Simulation summary

We ran PBEsol on RbAlBrCl5 [P1] and found that its K_0 is 5 GPa.